Relaxed structures from a DFT study of Cu on Ga's site at the P core of the 30° Shockley partial in GaP (F-43m)

They can include metastable forms and reference structures, such as a clean host or a free molecule. Learned potentials proposed many of the starting structures, and made any amorphous part.

The defect in the dipole's cell (CuGa287P288, charge +1, net moment 1 μB), relaxed in r2SCAN:
576
Lattice="20.6184 -18.908 0.9328 19.5518 18.908 -0.8187 0 0 15.4207" pbc="T T T"
P 12.013 9.036 -0.339
Ga 27.621 9.837 -0.274
P 16.532 5.895 -0.172
Ga 25.433 6.686 -0.191
P 18.736 9.032 -0.157
P 25.41 9.037 -0.199
Ga 14.256 9.814 -0.224
Ga 20.961 9.814 -0.151
P 14.282 12.185 -0.205
P 21.07 2.743 -0.056
Ga 16.592 3.538 -0.106
Ga 23.279 3.536 -0.081
P 23.222 5.891 -0.137
Ga 18.76 6.674 -0.14
P 20.963 12.17 -0.122
Ga 16.526 12.965 -0.132
Ga 23.184 12.956 -0.147
P 16.586 15.331 -0.052
P 23.202 15.304 -0.079
Ga 18.834 16.13 -0.025
P 12.466 -0.436 0.128
P 18.973 -0.398 0.072
Ga 14.618 0.397 0.051
Ga 21.186 0.386 0.063
Ga 25.836 -2.758 0.245
Ga 12.481 -2.797 0.267
P 28.167 -6.685 0.396
Ga 10.308 -6.033 0.447
P 30.422 -3.468 0.394
Ga 30.405 -5.868 0.487
P 10.333 -3.722 0.452
P 8.068 -6.734 0.568
Ga 5.853 -2.798 0.659
Ga 32.695 -2.782 0.779
P 5.972 -0.473 0.883
Ga 3.828 0.381 0.955
P 32.962 -0.405 1.098
P 39.627 -0.409 1.061
Ga 37.432 0.404 1.111
P 4.089 2.739 1.172
Ga 6.384 3.454 1.304
P 6.4 5.851 1.349
Ga 33.223 3.647 1.394
Ga 30.981 0.643 1.507
P 33.213 5.98 1.457
Ga 8.641 6.64 1.515
P 9.133 -0.517 1.552
P 10.984 2.702 1.638
P 30.994 2.924 1.591
Ga 28.759 6.733 1.62
P 28.747 9.075 1.635
Ga 10.891 9.839 1.565
Ga 13.202 3.526 1.736
P 13.163 5.891 1.663
P 26.559 5.915 1.732
Ga 15.397 6.674 1.741
P 15.384 9.038 1.717
Ga 24.297 9.822 1.737
P 17.723 2.747 1.846
Ga 26.593 3.564 1.775
P 19.882 5.89 1.796
Ga 22.102 6.677 1.788
P 22.078 9.032 1.773
Ga 17.619 9.818 1.768
P 17.634 12.181 1.797
P 24.295 12.173 1.762
Ga 19.866 12.968 1.816
P 24.403 2.748 1.853
Ga 19.942 3.533 1.857
P 19.914 15.328 1.893
Ga 22.145 16.13 1.879
P 15.647 -0.397 2.032
P 22.341 -0.404 1.993
P 28.993 -0.387 1.981
Ga 11.252 0.364 1.964
Ga 17.856 0.392 1.996
Ga 24.55 0.393 1.968
P 18.019 -16.137 2.109
Ga 20.254 -15.345 2.087
P 20.239 -3.542 2.113
Ga 15.771 -2.754 2.13
Ga 22.462 -2.762 2.121
P 20.305 -12.983 2.163
Ga 15.886 -12.163 2.209
Ga 22.544 -12.206 2.182
P 15.874 -9.814 2.237
P 22.558 -9.839 2.207
Ga 18.099 -9.036 2.2
P 18.071 -6.68 2.185
P 24.786 -6.693 2.229
Ga 20.296 -5.901 2.176
P 13.566 -3.554 2.212
P 26.992 -3.535 2.215
Ga 24.796 -9.064 2.256
Ga 13.609 -5.909 2.255
Ga 27.023 -5.91 2.299
Ga 9.154 -2.802 2.275
Ga 29.235 -2.756 2.27
P 29.279 -9.88 2.4
Ga 11.418 -9.058 2.364
P 11.401 -6.713 2.39
P 31.528 -6.681 2.45
Ga 6.956 -5.938 2.506
Ga 33.779 -5.93 2.645
P 6.962 -3.597 2.55
Cu 7.236 0.378 2.611
P 33.825 -3.554 2.719
Ga 36.092 -2.781 2.811
P 2.728 -0.414 2.866
Ga 0.541 0.401 2.908
P 36.265 -0.407 3.009
Ga 34.095 0.456 3.068
P 7.55 2.6 3.217
P 34.252 2.805 3.307
Ga 32.108 6.733 3.413
Ga 9.751 3.442 3.488
Ga 29.848 3.654 3.548
P 9.786 5.837 3.469
P 29.879 5.982 3.538
P 12.018 9.041 3.518
Ga 12.014 6.659 3.567
Ga 14.256 9.823 3.632
Ga 27.629 9.848 3.574
P 14.347 2.743 3.705
P 27.698 2.784 3.718
P 16.527 5.888 3.684
P 23.226 5.895 3.715
Ga 18.757 6.672 3.716
Ga 25.436 6.695 3.664
P 18.739 9.033 3.697
P 25.416 9.047 3.654
Ga 20.966 9.822 3.704
P 14.276 12.196 3.653
P 20.979 12.183 3.731
Ga 16.519 12.97 3.723
Ga 23.205 12.981 3.703
P 21.073 2.744 3.794
Ga 16.581 3.527 3.753
Ga 23.279 3.539 3.772
P 16.568 15.336 3.804
P 23.259 15.34 3.773
Ga 18.813 16.131 3.829
P 19.005 -0.402 3.915
P 25.66 -0.407 3.929
Ga 14.454 0.392 3.924
Ga 21.208 0.388 3.902
Ga 27.836 0.444 3.882
P 21.342 -16.142 4.008
Ga 23.596 -15.362 4.029
Ga 19.113 -2.759 4.029
P 12.211 -0.411 4.014
Ga 16.936 -15.328 4.053
P 16.969 -12.97 4.125
P 23.65 -12.995 4.11
Ga 19.2 -12.189 4.097
P 19.206 -9.828 4.126
Ga 21.437 -9.05 4.13
P 21.417 -6.688 4.112
Ga 16.954 -5.902 4.114
Ga 23.65 -5.914 4.141
P 16.9 -3.546 4.053
P 23.599 -3.549 4.071
Ga 12.423 -2.76 4.124
Ga 25.829 -2.768 4.11
Ga 25.899 -12.223 4.18
P 25.918 -9.849 4.197
Ga 14.762 -9.042 4.177
P 14.737 -6.692 4.167
P 12.546 -9.838 4.257
Ga 28.159 -9.069 4.302
P 28.165 -6.684 4.255
Ga 10.251 -5.872 4.297
Ga 30.405 -5.88 4.35
P 10.2 -3.484 4.291
P 30.422 -3.48 4.27
P 8.059 -6.712 4.417
Ga 5.926 -2.715 4.509
P 6.169 -0.353 4.544
Ga 32.694 -2.774 4.646
Ga 3.948 0.385 4.764
P 39.556 -0.406 4.913
P 32.938 -0.396 4.97
Ga 37.362 0.409 4.972
P 4.105 2.756 5.011
Ga 6.387 3.517 5.05
P 6.4 5.89 5.18
Ga 33.213 3.643 5.276
P 33.209 5.977 5.329
Ga 8.646 6.651 5.354
Ga 10.894 9.843 5.421
Ga 30.96 0.643 5.456
P 10.947 2.679 5.507
P 30.983 2.926 5.473
P 13.153 5.874 5.523
Ga 28.752 6.739 5.484
P 28.745 9.079 5.483
Ga 13.189 3.502 5.603
P 19.885 5.889 5.65
P 26.552 5.918 5.587
Ga 15.39 6.665 5.596
Ga 22.104 6.675 5.642
P 15.382 9.033 5.569
P 22.077 9.031 5.628
Ga 17.618 9.816 5.62
Ga 24.295 9.818 5.591
P 17.636 12.18 5.646
P 24.288 12.17 5.619
P 17.728 2.746 5.696
P 24.39 2.747 5.708
Ga 19.946 3.531 5.71
Ga 26.578 3.569 5.651
Ga 19.868 12.97 5.664
P 19.918 15.331 5.735
Ga 22.149 16.14 5.711
P 15.665 -0.403 5.823
P 22.311 -0.409 5.85
Ga 17.869 0.391 5.814
Ga 24.508 0.391 5.832
Ga 20.239 -15.342 5.941
P 28.967 -0.395 5.853
P 18 -16.136 5.969
P 20.297 -12.981 6.018
Ga 22.536 -12.2 6.033
P 18.068 -6.683 6.045
Ga 20.292 -5.905 6.033
P 13.568 -3.561 6.029
P 20.233 -3.546 5.972
Ga 15.773 -2.76 5.967
Ga 22.454 -2.766 5.978
Ga 11.162 0.368 6.026
Ga 15.882 -12.166 6.071
P 15.872 -9.816 6.099
P 22.553 -9.836 6.062
Ga 24.792 -9.063 6.112
Ga 18.096 -9.039 6.059
P 24.782 -6.694 6.086
Ga 13.613 -5.916 6.093
P 26.984 -3.538 6.077
Ga 29.227 -2.762 6.145
Ga 11.417 -9.062 6.182
P 11.401 -6.717 6.172
Ga 27.019 -5.913 6.16
P 29.281 -9.872 6.255
P 31.529 -6.679 6.313
Ga 6.945 -5.945 6.361
P 6.939 -3.598 6.425
Ga 9.152 -2.871 6.351
Ga 33.776 -5.915 6.507
P 33.814 -3.538 6.592
Ga 7.044 0.401 6.625
Ga 36.082 -2.772 6.672
P 2.738 -0.399 6.651
Ga 0.544 0.404 6.715
P 36.23 -0.401 6.884
P 9.136 -0.584 7.037
Ga 34.039 0.444 7.007
P 7.461 2.726 7.03
P 34.238 2.799 7.184
P 9.767 5.839 7.324
Ga 32.092 6.751 7.279
Ga 9.751 3.45 7.35
Ga 29.848 3.649 7.444
P 29.868 5.985 7.395
Ga 12.007 6.655 7.421
P 12.015 9.037 7.373
Ga 27.618 9.839 7.424
P 16.534 5.895 7.538
Ga 25.432 6.686 7.525
P 25.409 9.037 7.509
Ga 14.256 9.819 7.483
P 14.282 12.191 7.502
P 14.375 2.74 7.559
P 27.689 2.781 7.571
Ga 16.596 3.537 7.605
Ga 23.276 3.534 7.635
P 23.221 5.89 7.572
Ga 18.762 6.675 7.571
P 18.738 9.034 7.552
Ga 20.965 9.818 7.559
P 20.967 12.177 7.586
Ga 16.526 12.968 7.574
Ga 23.188 12.965 7.559
P 16.584 15.333 7.649
P 23.208 15.321 7.626
Ga 27.795 0.434 7.737
P 21.068 2.741 7.653
Ga 18.83 16.133 7.678
P 12.464 -0.441 7.834
P 18.969 -0.401 7.775
P 25.621 -0.407 7.769
Ga 14.62 0.394 7.759
Ga 21.182 0.384 7.764
P 21.343 -16.139 7.852
Ga 16.918 -15.332 7.916
Ga 23.594 -15.349 7.862
P 23.59 -3.553 7.926
P 16.884 -3.541 7.909
Ga 19.1 -2.758 7.885
P 16.966 -12.974 7.985
P 23.648 -12.987 7.959
Ga 19.196 -12.192 7.955
Ga 25.897 -12.222 8.028
P 19.205 -9.832 7.983
Ga 21.435 -9.054 7.987
Ga 14.752 -9.037 8.034
P 14.723 -6.683 8.023
P 21.415 -6.692 7.968
Ga 16.944 -5.899 7.97
Ga 23.645 -5.916 7.998
Ga 12.488 -2.804 7.975
Ga 25.814 -2.764 7.968
P 12.527 -9.809 8.113
P 25.917 -9.848 8.052
P 28.165 -6.684 8.113
Ga 10.312 -6.048 8.147
P 10.339 -3.736 8.144
P 30.425 -3.472 8.134
Ga 28.159 -9.068 8.157
Ga 30.404 -5.866 8.208
P 8.066 -6.729 8.263
Ga 5.862 -2.781 8.379
Ga 32.693 -2.709 8.523
P 5.902 -0.408 8.514
Ga 3.753 0.418 8.633
P 39.614 -0.404 8.754
Ga 37.417 0.404 8.804
P 32.846 -0.35 8.895
P 4.06 2.767 8.869
Ga 6.337 3.529 8.941
P 6.387 5.895 9.043
Ga 33.165 3.627 9.147
P 33.203 5.969 9.182
Ga 8.641 6.647 9.218
P 9.202 -0.597 9.304
P 10.986 2.694 9.339
P 30.953 2.898 9.331
Ga 28.746 6.754 9.334
P 28.741 9.091 9.337
Ga 10.893 9.843 9.276
Ga 13.211 3.523 9.447
P 13.162 5.887 9.373
P 26.554 5.912 9.444
Ga 15.398 6.672 9.45
P 15.384 9.037 9.423
Ga 24.297 9.819 9.447
Ga 26.594 3.557 9.518
P 19.884 5.888 9.507
Ga 22.104 6.675 9.5
P 22.078 9.032 9.483
Ga 17.619 9.818 9.476
P 17.635 12.182 9.503
P 24.293 12.172 9.469
Ga 19.867 12.969 9.523
P 28.881 -0.396 9.646
P 17.726 2.746 9.557
P 24.398 2.747 9.568
Ga 19.945 3.531 9.57
P 19.914 15.33 9.597
Ga 22.145 16.129 9.583
P 15.654 -0.399 9.739
P 22.312 -0.409 9.704
Ga 11.297 0.369 9.69
Ga 17.864 0.391 9.706
Ga 24.51 0.39 9.688
P 18.011 -16.139 9.818
Ga 20.244 -15.344 9.792
P 20.231 -3.547 9.823
Ga 15.777 -2.757 9.839
Ga 22.451 -2.767 9.834
P 20.3 -12.984 9.873
Ga 15.873 -12.17 9.927
Ga 22.537 -12.204 9.891
P 15.87 -9.818 9.95
P 22.552 -9.84 9.919
Ga 18.094 -9.041 9.913
P 18.067 -6.684 9.896
P 24.777 -6.699 9.942
Ga 20.291 -5.906 9.887
P 13.572 -3.557 9.92
P 26.968 -3.547 9.929
Ga 30.932 0.637 9.945
Ga 24.789 -9.065 9.968
Ga 13.613 -5.913 9.964
Ga 27.01 -5.913 10.014
Ga 9.184 -2.883 9.997
Ga 29.193 -2.726 9.977
P 29.279 -9.875 10.112
Ga 11.418 -9.06 10.074
P 11.404 -6.716 10.095
P 31.533 -6.679 10.164
Ga 6.956 -5.955 10.209
P 6.969 -3.607 10.254
Ga 7.2 0.385 10.332
Ga 33.783 -5.921 10.353
P 33.839 -3.551 10.426
Ga 36.106 -2.779 10.52
P 2.725 -0.412 10.565
Ga 0.534 0.402 10.61
P 36.331 -0.416 10.718
Ga 34.148 0.378 10.791
P 7.499 2.7 10.862
P 34.254 2.764 11.018
Ga 32.098 6.743 11.128
Ga 9.78 3.432 11.197
P 9.774 5.826 11.176
P 12.015 9.034 11.228
Ga 29.879 3.714 11.268
P 29.86 6.032 11.251
Ga 12.011 6.651 11.277
Ga 14.256 9.816 11.339
Ga 27.628 9.846 11.284
P 14.352 2.74 11.417
P 27.728 2.764 11.427
P 16.527 5.888 11.394
P 23.227 5.893 11.428
Ga 18.757 6.672 11.427
Ga 25.438 6.693 11.376
P 18.738 9.033 11.407
P 25.415 9.045 11.365
Ga 20.966 9.82 11.415
P 14.28 12.187 11.357
P 20.976 12.181 11.441
Ga 16.522 12.964 11.433
Ga 23.203 12.971 11.416
P 21.075 2.743 11.509
Ga 16.585 3.527 11.464
Ga 23.282 3.537 11.489
P 16.578 15.328 11.512
P 23.251 15.331 11.481
Ga 18.821 16.128 11.54
P 19.006 -0.402 11.631
P 25.61 -0.408 11.643
Ga 14.474 0.389 11.637
Ga 21.209 0.388 11.624
Ga 27.797 0.386 11.585
P 21.337 -16.14 11.714
Ga 23.584 -15.35 11.738
Ga 19.114 -2.759 11.742
P 12.235 -0.418 11.732
Ga 16.916 -15.337 11.763
P 16.969 -12.976 11.836
P 23.646 -12.988 11.823
Ga 19.197 -12.193 11.81
P 19.204 -9.831 11.838
Ga 21.435 -9.054 11.844
P 21.413 -6.692 11.825
Ga 16.955 -5.902 11.825
P 23.587 -3.556 11.784
P 16.901 -3.546 11.766
Ga 12.437 -2.77 11.835
Ga 25.81 -2.763 11.821
Ga 25.893 -12.216 11.896
P 25.918 -9.845 11.909
Ga 14.762 -9.039 11.889
P 14.738 -6.689 11.879
Ga 23.644 -5.918 11.855
P 12.546 -9.828 11.971
Ga 28.161 -9.063 12.013
P 28.171 -6.678 11.963
Ga 10.259 -5.893 12.011
P 10.22 -3.511 12.014
P 30.439 -3.452 11.962
P 8.061 -6.717 12.124
Ga 30.409 -5.85 12.052
Ga 5.933 -2.792 12.234
P 6.174 -0.43 12.336
Ga 32.731 -2.745 12.355
Ga 31.013 0.633 12.445
Ga 3.936 0.385 12.463
P 39.597 -0.412 12.632
P 33.063 -0.412 12.732
Ga 37.41 0.404 12.679
P 4.094 2.748 12.718
Ga 6.36 3.506 12.802
P 6.399 5.879 12.89
Ga 33.197 3.633 12.963
P 33.216 5.973 13.031
P 31.001 2.881 13.135
Ga 8.646 6.644 13.07
Ga 10.892 9.844 13.129
P 10.945 2.671 13.219
P 13.15 5.871 13.233
Ga 28.748 6.756 13.197
P 28.742 9.093 13.203
Ga 13.19 3.501 13.312
Ga 26.6 3.558 13.334
P 26.556 5.914 13.298
Ga 15.389 6.664 13.306
P 15.38 9.031 13.279
P 22.076 9.029 13.339
Ga 17.617 9.814 13.332
Ga 24.294 9.814 13.303
P 24.287 12.163 13.332
P 17.729 2.747 13.409
P 24.403 2.749 13.424
Ga 19.947 3.532 13.422
P 19.884 5.889 13.361
Ga 22.104 6.674 13.353
P 17.635 12.178 13.359
Ga 19.868 12.968 13.378
P 19.92 15.329 13.448
Ga 22.154 16.131 13.43
P 15.672 -0.403 13.541
P 29.083 -0.34 13.484
Ga 17.875 0.392 13.531
P 22.318 -0.406 13.578
Ga 24.519 0.392 13.558
P 18.012 -16.138 13.673
Ga 20.245 -15.343 13.655
P 20.303 -12.982 13.73
Ga 20.293 -5.903 13.746
P 13.572 -3.56 13.747
P 20.234 -3.544 13.686
Ga 15.776 -2.759 13.681
Ga 22.456 -2.764 13.692
Ga 11.171 0.357 13.732
Ga 15.882 -12.164 13.777
Ga 22.54 -12.201 13.753
P 15.874 -9.813 13.809
P 22.557 -9.837 13.776
Ga 24.796 -9.064 13.829
Ga 18.097 -9.037 13.77
P 18.069 -6.68 13.757
P 24.788 -6.693 13.797
Ga 13.615 -5.914 13.806
P 26.996 -3.527 13.774
Ga 29.227 -2.69 13.807
Ga 11.417 -9.056 13.897
P 11.403 -6.713 13.895
Ga 27.024 -5.9 13.863
P 29.281 -9.878 13.963
P 31.53 -6.677 14.014
Ga 6.952 -5.973 14.079
P 6.951 -3.637 14.146
Ga 9.158 -2.886 14.062
Ga 33.784 -5.933 14.212
P 33.839 -3.564 14.287
Ga 36.102 -2.778 14.383
P 2.778 -0.411 14.378
Ga 0.574 0.398 14.441
Ga 7.069 0.369 14.415
P 36.314 -0.412 14.601
Ga 34.145 0.438 14.641
P 9.166 -0.602 14.717
P 7.464 2.703 14.751
P 34.263 2.794 14.866
P 9.765 5.832 15.036
Ga 32.099 6.756 14.97
Ga 9.754 3.441 15.072
Ga 29.881 3.64 15.06
P 29.881 5.979 15.096
Ga 12.004 6.653 15.133
P 14.372 2.742 15.271
P 27.719 2.786 15.273
Ga 27.893 0.439 15.371
P 25.697 -0.397 15.483
P 21.354 -16.144 15.567
Ga 23.608 -15.367 15.598
Ga 16.935 -15.329 15.619
P 16.885 -3.538 15.624
P 23.606 -3.545 15.636
Ga 19.102 -2.755 15.598
P 16.974 -12.971 15.69
P 23.656 -13 15.675
Ga 19.202 -12.188 15.665
P 19.21 -9.828 15.693
Ga 14.754 -9.033 15.743
Ga 21.44 -9.049 15.699
P 14.724 -6.68 15.737
P 21.422 -6.687 15.679
Ga 16.945 -5.896 15.681
Ga 23.654 -5.909 15.707
Ga 25.908 -12.246 15.759
P 25.923 -9.864 15.766
P 12.529 -9.805 15.824
Ga 28.16 -9.071 15.868
